Computed values

ordered Mg0.5Zn0.5PbTe2 in I-4 | DD-r2SCANH | theoretical minimum direct band gap 2.188 eV